First-principles data

formula, case, method, remark, result
(100) HfF₄ surface, "ligand transfer F* + AlCl(CH3)2 → Cl* + AlF(CH3)2, which hands Cl to a top Hf atom (originally bonded to 6 F), simulation cell with a 1.52 nm² cross-section parallel to the surface", r²SCAN+rVV10, -, bond length of the newly formed Cl–Hf bond in the product state 2.30 Å
the gas-phase dissociative electron attachment e⁻ + SiMeBr2 → SiBr2 + CH3⁻, -, CCSD(T)//ωB97X-D3(BJ), not checked against measurements, thermochemical onset at 0 K 1.96 eV